Computed values

We ran transition-state theory with Eckart tunneling on PW6B95-D3(BJ)//ωB97X-D3(BJ) on the gas-phase protolysis Ru(dmpd)2 + CH3OH → Ru(CH3O)(dmpd) + Hdmpd (Hdmpd: 2,4-dimethyl-1,3-pentadiene, dmpd: 2,4-dimethylpentadienyl) (remark: the same calculation in ωB97M-V missed its lab check on rates) and found that its log10 k at 100 °C (high-pressure limit, k in cm³ molecule⁻¹ s⁻¹) is -25.1, its log10 k at 200 °C (high-pressure limit, k in cm³ molecule⁻¹ s⁻¹) is -22.8, its log10 k at 300 °C (high-pressure limit, k in cm³ molecule⁻¹ s⁻¹) is -21.4 and its log10 k at 400 °C (high-pressure limit, k in cm³ molecule⁻¹ s⁻¹) is -20.3.
We ran transition-state theory with Eckart tunneling on ωB97M-V//ωB97X-D3(BJ) on Ga(CH3)3 + NH2 → Ga(CH2)(CH3)2 + NH3 (abstraction, gas phase) and found that its log10 k at 100 °C (high-pressure limit, k in cm³ molecule⁻¹ s⁻¹) is -15.8, its log10 k at 200 °C (high-pressure limit, k in cm³ molecule⁻¹ s⁻¹) is -15.3, its log10 k at 300 °C (high-pressure limit, k in cm³ molecule⁻¹ s⁻¹) is -14.9 and its log10 k at 400 °C (high-pressure limit, k in cm³ molecule⁻¹ s⁻¹) is -14.6.
When the gas-phase reaction RuOF4 + HN(CH3)2 → RuO(N(CH3)2)F3 + HF is calculated with transition-state theory with Eckart tunneling on PBE0-D3(BJ)//ωB97X-D3(BJ) (remark: the same calculation in ωB97M-V missed its lab check on rates; overstated, as the saddle lies below the reactants), the log10 k at 100 °C (high-pressure limit, k in cm³ molecule⁻¹ s⁻¹) is -9.4, the log10 k at 200 °C (high-pressure limit, k in cm³ molecule⁻¹ s⁻¹) is -9.4, the log10 k at 300 °C (high-pressure limit, k in cm³ molecule⁻¹ s⁻¹) is -9.7 and the log10 k at 400 °C (high-pressure limit, k in cm³ molecule⁻¹ s⁻¹) is -10.2.
We ran transition-state theory with Eckart tunneling on PBE0-D3(BJ)//ωB97X-D3(BJ) on the gas-phase reaction Rh(C5H5)(C4H6) + HCl → Rh(CH2CHCHCH2)Cl + C5H6 (remark: the same calculation in ωB97M-V missed its lab check on rates; part of the path wasn't followed, so the barrier may be higher) and found that its log10 k at 100 °C (high-pressure limit, k in cm³ molecule⁻¹ s⁻¹) is -26.2, its log10 k at 200 °C (high-pressure limit, k in cm³ molecule⁻¹ s⁻¹) is -23.4, its log10 k at 300 °C (high-pressure limit, k in cm³ molecule⁻¹ s⁻¹) is -21.6 and its log10 k at 400 °C (high-pressure limit, k in cm³ molecule⁻¹ s⁻¹) is -20.3.